Relaxed structures from a DFT study of P on B's site at the P core of the 30° Shockley partial in BP (F-43m)

They can include metastable forms and reference structures, such as a clean host or a free molecule. Learned potentials proposed many of the starting structures, and made any amorphous part.

The defect in the dipole's cell (B287P289, charge -2), relaxed in r2SCAN:
576
Lattice="17.1489 -15.7539 0.7958 16.2748 15.7539 -0.6512 0 0 12.8304" pbc="T T T"
B 9.999 5.538 -0.202
P 10.002 7.527 -0.239
B 22.998 8.209 -0.196
P 13.773 4.904 -0.085
P 19.342 4.915 -0.078
B 15.628 5.56 -0.07
B 21.177 5.581 -0.123
P 15.611 7.525 -0.088
P 21.161 7.537 -0.134
B 11.875 8.182 -0.148
B 17.464 8.18 -0.087
P 17.471 10.144 -0.07
P 11.891 10.159 -0.133
B 13.766 10.804 -0.076
B 19.321 10.798 -0.091
P 11.967 2.269 -0.032
P 17.556 2.29 -0.002
B 13.82 2.939 -0.02
B 19.387 2.953 -0.033
P 13.811 12.771 -0.017
P 19.352 12.761 -0.046
B 15.682 13.429 0.004
P 15.802 -0.333 0.097
B 12.088 0.306 0.111
B 17.63 0.325 0.073
B 21.471 -2.281 0.213
P 10.257 -0.359 0.156
B 10.347 -2.323 0.251
P 23.414 -5.551 0.357
B 8.564 -4.954 0.387
B 25.286 -4.87 0.45
P 8.531 -3.005 0.385
P 25.29 -2.865 0.408
P 6.721 -5.602 0.469
B 4.921 -2.343 0.562
B 27.206 -2.257 0.728
P 5.004 -0.367 0.672
B 3.188 0.322 0.737
P 32.947 -0.337 0.912
P 3.272 2.309 0.873
B 5.105 2.963 0.891
B 31.135 0.333 0.96
P 27.36 -0.285 1.085
P 5.26 4.92 1.055
B 27.594 3.024 1.223
B 7.161 5.548 1.233
P 27.616 4.966 1.252
B 9.064 8.2 1.328
P 9.148 2.188 1.418
P 25.765 2.397 1.409
P 10.96 4.888 1.443
B 23.936 5.616 1.372
P 23.925 7.559 1.378
B 11 2.919 1.546
B 22.145 2.971 1.507
P 16.568 4.907 1.541
P 22.109 4.932 1.467
B 12.826 5.553 1.501
B 18.411 5.565 1.526
P 12.814 7.526 1.474
P 18.391 7.525 1.512
B 14.678 8.179 1.511
B 20.234 8.182 1.482
P 14.689 10.148 1.529
P 20.235 10.138 1.498
B 16.551 10.802 1.543
B 20.41 0.334 1.646
P 14.78 2.284 1.599
P 20.324 2.299 1.57
B 16.619 2.944 1.589
P 16.59 12.768 1.595
B 18.447 13.427 1.584
P 14.949 -13.435 1.739
B 16.798 -12.772 1.721
P 13.037 -0.341 1.722
P 18.581 -0.329 1.679
P 24.074 -0.276 1.668
B 14.868 0.32 1.689
P 16.853 -10.808 1.788
B 18.712 -10.153 1.8
B 13.181 -10.139 1.845
P 18.736 -8.187 1.834
B 15.032 -7.529 1.836
P 15.019 -5.569 1.831
B 16.865 -4.913 1.82
P 11.281 -2.969 1.85
P 16.825 -2.951 1.779
B 13.112 -2.304 1.794
B 18.668 -2.294 1.775
B 9.296 0.261 1.756
P 13.187 -8.184 1.866
B 20.598 -7.534 1.874
P 20.597 -5.565 1.865
B 11.319 -4.93 1.885
B 22.459 -4.903 1.927
P 22.43 -2.93 1.864
B 24.281 -2.235 1.922
P 24.338 -8.212 2.021
B 9.498 -7.551 1.96
P 9.486 -5.605 1.966
B 7.627 -2.386 2.037
B 25.759 0.536 1.984
P 26.229 -5.558 2.099
B 5.8 -4.965 2.099
P 5.808 -3.018 2.137
B 28.113 -4.927 2.254
P 28.15 -2.953 2.319
P 2.262 -0.338 2.342
B 5.886 0.293 2.284
B 30.05 -2.317 2.391
P 7.633 -0.487 2.384
B 0.439 0.329 2.395
P 5.895 2.252 2.456
P 30.233 -0.336 2.551
B 28.457 0.335 2.63
P 28.505 2.331 2.769
P 8.113 4.981 2.896
B 26.697 5.621 2.877
B 24.838 3.119 2.976
P 24.84 5.02 2.97
B 10.016 5.538 3.013
P 10.007 7.532 2.974
B 23.004 8.188 3.011
P 23.058 2.336 3.114
P 7.987 2.767 3.149
P 13.782 4.902 3.122
P 19.346 4.912 3.129
B 15.633 5.561 3.136
B 21.182 5.575 3.083
P 15.613 7.526 3.119
P 21.162 7.531 3.073
B 11.881 8.185 3.064
B 17.465 8.181 3.12
P 17.471 10.145 3.137
P 11.891 10.163 3.077
B 13.765 10.806 3.135
B 19.321 10.8 3.118
B 23.091 0.355 3.219
P 12.002 2.267 3.186
P 17.561 2.289 3.203
B 13.842 2.937 3.182
B 19.392 2.95 3.173
P 13.806 12.774 3.196
P 19.351 12.764 3.166
B 15.677 13.43 3.217
P 17.697 -13.439 3.312
B 19.557 -12.779 3.32
P 15.817 -0.333 3.299
P 21.307 -0.316 3.284
B 12.111 0.301 3.324
B 17.648 0.325 3.277
B 14.062 -12.762 3.373
P 14.094 -10.801 3.428
P 19.628 -10.814 3.402
B 15.942 -10.148 3.406
P 15.956 -8.185 3.434
B 17.808 -7.531 3.437
P 17.799 -5.568 3.431
B 14.091 -4.918 3.436
P 14.052 -2.957 3.398
P 19.613 -2.949 3.403
B 15.888 -2.297 3.373
B 21.459 -2.281 3.424
P 10.284 -0.368 3.388
B 21.503 -10.166 3.459
P 10.425 -8.194 3.542
P 21.532 -8.192 3.493
B 12.265 -7.533 3.482
P 12.252 -5.579 3.477
B 19.652 -4.914 3.451
B 10.357 -2.334 3.464
B 23.405 -7.542 3.595
P 23.416 -5.554 3.565
B 8.574 -4.983 3.603
P 8.547 -3.042 3.6
P 25.302 -2.877 3.609
P 6.725 -5.617 3.677
B 25.291 -4.876 3.655
B 4.921 -2.336 3.778
B 27.23 -2.269 3.917
P 4.99 -0.35 3.893
B 25.795 0.532 3.871
B 3.183 0.323 3.969
P 32.932 -0.336 4.141
P 3.318 2.307 4.127
P 27.47 -0.299 4.184
B 31.112 0.332 4.192
B 5.191 2.947 4.168
P 5.285 4.916 4.274
B 27.609 3.029 4.4
P 27.621 4.968 4.45
P 25.789 2.391 4.473
B 7.171 5.554 4.476
B 9.067 8.206 4.541
B 23.934 5.614 4.606
P 23.926 7.554 4.604
B 22.14 2.971 4.724
P 10.996 4.885 4.665
P 16.572 4.907 4.749
P 22.106 4.931 4.683
B 12.846 5.559 4.71
B 18.413 5.565 4.733
P 12.824 7.528 4.683
P 18.392 7.525 4.719
B 14.684 8.182 4.719
B 20.235 8.18 4.688
P 14.693 10.147 4.736
P 20.234 10.135 4.705
P 24.18 -0.27 4.765
P 14.793 2.284 4.813
P 20.319 2.298 4.786
B 11.155 2.922 4.809
B 16.626 2.944 4.798
B 16.552 10.802 4.75
P 16.589 12.766 4.803
B 18.442 13.428 4.792
B 16.802 -12.772 4.941
P 13.066 -0.345 4.924
P 18.574 -0.33 4.903
B 14.887 0.319 4.894
B 20.394 0.333 4.876
P 9.411 2.157 4.887
P 14.947 -13.435 4.956
P 16.854 -10.808 5
B 18.715 -10.153 5.013
B 13.184 -10.137 5.05
P 18.737 -8.186 5.044
B 15.033 -7.529 5.044
P 15.021 -5.57 5.039
B 16.865 -4.914 5.028
P 16.825 -2.952 4.988
B 13.126 -2.31 5.001
B 18.666 -2.294 4.986
B 9.388 0.228 5.045
P 13.19 -8.184 5.073
B 20.602 -7.534 5.085
P 20.6 -5.562 5.074
B 11.328 -4.943 5.092
B 22.464 -4.899 5.134
P 11.3 -2.984 5.057
P 22.44 -2.922 5.068
B 24.305 -2.228 5.113
P 24.344 -8.208 5.24
B 9.505 -7.57 5.169
P 9.5 -5.635 5.171
P 26.228 -5.554 5.31
B 5.8 -4.973 5.304
P 5.808 -3.027 5.346
B 7.647 -2.436 5.252
B 28.108 -4.92 5.467
P 28.14 -2.942 5.536
B 5.932 0.313 5.505
B 30.034 -2.31 5.605
P 7.652 -0.533 5.587
P 2.254 -0.338 5.554
B 0.445 0.331 5.603
P 6.223 2.272 5.75
P 30.147 -0.325 5.786
B 28.305 0.359 5.867
P 28.459 2.338 5.982
P 8.149 4.856 6.109
B 26.705 5.602 6.084
B 8.193 2.855 6.195
B 24.899 2.964 6.175
P 24.872 4.936 6.173
B 10.02 5.542 6.215
P 10.011 7.53 6.176
B 22.998 8.197 6.218
P 23.082 2.315 6.316
P 13.796 4.906 6.336
P 19.343 4.913 6.338
B 15.641 5.565 6.348
B 21.177 5.577 6.292
P 15.617 7.528 6.328
P 21.16 7.532 6.281
B 11.882 8.185 6.267
B 17.468 8.182 6.328
P 17.472 10.146 6.345
P 11.893 10.161 6.282
B 13.767 10.805 6.339
B 19.322 10.799 6.325
B 23.226 0.359 6.401
P 12.067 2.279 6.419
P 17.56 2.29 6.416
B 13.887 2.942 6.421
B 19.388 2.952 6.383
P 13.809 12.772 6.399
P 19.347 12.764 6.371
B 15.679 13.43 6.42
P 17.711 -13.438 6.527
B 19.576 -12.775 6.542
P 15.814 -0.335 6.513
P 21.378 -0.318 6.472
B 12.165 0.305 6.527
B 17.637 0.324 6.489
B 14.04 -12.768 6.585
P 14.086 -10.804 6.637
P 19.639 -10.812 6.613
B 15.938 -10.15 6.616
P 15.955 -8.186 6.643
B 17.809 -7.531 6.646
P 17.801 -5.567 6.639
B 14.092 -4.921 6.646
P 14.055 -2.961 6.609
P 19.619 -2.946 6.609
B 15.889 -2.299 6.583
B 21.47 -2.282 6.629
P 10.374 -0.403 6.608
B 21.518 -10.169 6.672
P 21.538 -8.194 6.704
B 12.266 -7.541 6.692
P 12.254 -5.586 6.688
B 19.655 -4.912 6.659
B 10.389 -2.365 6.682
P 10.426 -8.209 6.752
B 23.409 -7.538 6.808
P 23.415 -5.55 6.776
B 8.587 -5.024 6.796
P 8.582 -3.108 6.794
P 25.29 -2.864 6.823
P 6.724 -5.619 6.883
B 25.287 -4.869 6.866
B 4.914 -2.333 6.978
B 27.206 -2.256 7.143
P 4.968 -0.333 7.09
B 3.168 0.332 7.171
P 32.94 -0.336 7.33
P 3.365 2.309 7.329
B 31.13 0.334 7.377
B 5.286 2.944 7.38
P 27.359 -0.285 7.5
P 5.308 4.912 7.487
B 27.591 3.024 7.638
P 27.615 4.965 7.67
B 7.194 5.54 7.66
B 9.07 8.205 7.742
P 25.762 2.397 7.824
B 23.936 5.612 7.788
P 23.927 7.552 7.793
P 9.176 2.228 7.88
B 11.039 2.924 7.947
B 22.145 2.97 7.923
P 10.979 4.893 7.858
P 22.109 4.929 7.883
B 12.838 5.559 7.914
B 18.416 5.566 7.944
P 12.82 7.529 7.889
P 18.393 7.526 7.928
B 14.682 8.183 7.927
B 20.236 8.181 7.897
P 14.691 10.149 7.945
P 20.236 10.137 7.911
P 14.809 2.286 8.034
P 20.324 2.298 7.987
B 16.637 2.945 8.019
P 16.576 4.908 7.961
B 16.551 10.803 7.959
P 16.588 12.769 8.011
B 18.443 13.429 7.999
B 16.804 -12.771 8.144
P 7.665 -0.545 8.069
P 13.071 -0.346 8.144
P 18.582 -0.329 8.097
P 24.073 -0.276 8.084
B 14.891 0.32 8.112
B 20.411 0.334 8.063
P 14.951 -13.434 8.158
P 16.857 -10.807 8.207
B 18.719 -10.153 8.22
P 15.02 -5.569 8.249
B 16.866 -4.913 8.236
P 16.826 -2.951 8.197
B 13.13 -2.312 8.213
B 18.669 -2.293 8.192
B 9.394 0.278 8.152
B 13.18 -10.139 8.262
P 13.188 -8.185 8.284
P 18.738 -8.186 8.252
B 15.032 -7.529 8.253
B 20.602 -7.536 8.293
P 20.598 -5.565 8.282
B 11.331 -4.949 8.306
B 22.459 -4.902 8.344
P 11.306 -2.994 8.276
P 22.429 -2.929 8.28
B 24.281 -2.234 8.338
P 24.354 -8.22 8.44
B 9.505 -7.572 8.376
P 9.501 -5.637 8.383
B 7.657 -2.445 8.39
B 25.758 0.537 8.4
P 26.231 -5.556 8.514
B 5.802 -4.97 8.509
P 5.813 -3.022 8.54
B 28.114 -4.925 8.669
P 28.149 -2.952 8.734
B 5.996 0.292 8.682
B 30.049 -2.316 8.806
P 2.251 -0.336 8.763
B 0.432 0.33 8.811
P 30.23 -0.336 8.967
B 28.455 0.336 9.046
P 6.217 2.252 9.002
P 28.501 2.331 9.184
P 8.135 4.857 9.318
B 26.696 5.621 9.297
B 8.141 2.857 9.372
B 24.838 3.119 9.392
P 24.839 5.02 9.388
B 10.01 5.542 9.419
P 10.006 7.531 9.383
B 23.005 8.188 9.425
P 23.058 2.336 9.531
P 13.78 4.905 9.538
P 19.348 4.912 9.547
B 21.183 5.575 9.5
P 15.613 7.527 9.535
P 21.163 7.531 9.488
B 11.878 8.186 9.476
B 17.466 8.182 9.535
P 11.89 10.163 9.492
B 19.324 10.801 9.531
B 23.091 0.356 9.636
P 11.985 2.273 9.591
P 17.568 2.29 9.627
B 13.834 2.941 9.604
B 19.397 2.95 9.594
B 15.632 5.562 9.553
P 17.473 10.146 9.552
B 13.764 10.806 9.55
P 13.805 12.774 9.611
P 19.356 12.766 9.574
B 15.676 13.429 9.632
P 17.714 -13.439 9.727
B 19.593 -12.778 9.741
P 15.819 -0.334 9.724
P 21.307 -0.316 9.701
B 12.113 0.307 9.721
B 17.65 0.325 9.699
B 14.055 -12.761 9.786
P 14.092 -10.801 9.843
P 19.643 -10.813 9.819
B 15.939 -10.146 9.821
P 15.955 -8.184 9.85
P 17.799 -5.567 9.847
P 14.054 -2.958 9.821
P 19.613 -2.948 9.819
B 15.89 -2.298 9.793
B 21.459 -2.279 9.84
P 10.294 -0.36 9.782
B 21.521 -10.172 9.877
P 21.541 -8.196 9.909
B 12.266 -7.535 9.903
B 17.807 -7.529 9.852
P 12.253 -5.583 9.901
B 14.091 -4.918 9.856
B 19.652 -4.912 9.866
B 10.363 -2.332 9.869
P 10.425 -8.194 9.966
B 23.414 -7.545 10.009
P 23.418 -5.555 9.98
B 8.578 -4.988 9.993
P 8.558 -3.05 9.988
P 25.303 -2.877 10.024
P 6.727 -5.618 10.088
B 25.292 -4.875 10.07
B 4.929 -2.333 10.182
B 27.23 -2.269 10.333
P 5.026 -0.345 10.295
B 25.795 0.532 10.287
B 3.198 0.321 10.361
P 3.35 2.299 10.537
P 27.47 -0.299 10.6
P 32.93 -0.337 10.555
B 31.11 0.332 10.607
B 5.259 2.934 10.599
P 5.297 4.909 10.694
B 27.607 3.03 10.816
P 25.788 2.391 10.889
P 27.62 4.969 10.868
B 7.182 5.54 10.869
B 23.935 5.619 11.023
P 23.925 7.561 11.022
B 9.066 8.205 10.951
P 9.134 2.225 11.079
B 10.999 2.921 11.148
B 22.143 2.973 11.142
P 10.964 4.891 11.063
P 22.108 4.933 11.1
B 12.827 5.556 11.12
B 18.412 5.565 11.149
P 12.815 7.526 11.096
P 18.392 7.526 11.134
B 14.679 8.179 11.133
B 20.235 8.182 11.103
P 20.236 10.138 11.117
P 24.18 -0.27 11.18
P 14.775 2.285 11.227
P 20.323 2.299 11.204
B 16.617 2.944 11.216
P 16.568 4.907 11.165
P 14.691 10.146 11.151
B 16.552 10.801 11.165
P 16.593 12.765 11.216
B 18.448 13.426 11.203
B 16.79 -12.772 11.343
P 7.614 -0.517 11.31
P 13.037 -0.34 11.346
P 18.574 -0.329 11.321
B 14.868 0.321 11.313
B 20.395 0.334 11.293
P 14.941 -13.435 11.363
P 16.851 -10.807 11.41
B 18.712 -10.15 11.421
B 16.865 -4.913 11.445
P 16.825 -2.951 11.407
B 13.113 -2.304 11.418
B 18.667 -2.294 11.403
B 9.341 0.283 11.36
B 13.183 -10.137 11.466
P 13.189 -8.184 11.492
P 18.736 -8.184 11.455
B 15.032 -7.528 11.461
B 20.601 -7.531 11.495
P 15.02 -5.569 11.457
P 20.6 -5.56 11.486
B 11.32 -4.931 11.509
B 22.465 -4.898 11.547
P 11.282 -2.97 11.476
P 22.441 -2.921 11.482
B 24.305 -2.228 11.528
P 24.348 -8.22 11.648
B 9.498 -7.55 11.589
P 9.487 -5.604 11.593
B 7.642 -2.405 11.608
P 26.227 -5.555 11.724
B 5.802 -4.967 11.715
P 5.815 -3.021 11.747
B 28.108 -4.921 11.882
B 5.98 0.294 11.937
P 28.14 -2.943 11.951
B 30.035 -2.311 12.021
P 2.269 -0.342 11.957
B 0.453 0.328 12.009
P 30.148 -0.326 12.201
P 6.162 2.253 12.217
B 28.306 0.359 12.283
P 28.459 2.337 12.396
P 8.121 4.859 12.527
B 26.703 5.609 12.501
B 8.091 2.863 12.579
B 24.901 2.966 12.591
P 24.872 4.939 12.589
P 23.084 2.317 12.732
B 23.227 0.359 12.816
P 17.691 -13.439 12.919
B 19.536 -12.775 12.921
P 21.38 -0.318 12.888
B 14.039 -12.769 12.996
P 19.626 -10.812 13.018
B 15.936 -10.15 13.028
P 14.045 -2.956 13.025
P 19.619 -2.946 13.024
B 15.882 -2.297 12.998
P 14.085 -10.805 13.051
B 21.501 -10.16 13.073
P 15.954 -8.186 13.057
P 21.531 -8.189 13.111
B 12.262 -7.534 13.107
B 17.808 -7.531 13.059
P 12.247 -5.578 13.103
P 17.801 -5.567 13.054
B 14.087 -4.917 13.061
B 19.655 -4.911 13.073
P 10.421 -8.196 13.169
B 23.405 -7.538 13.211
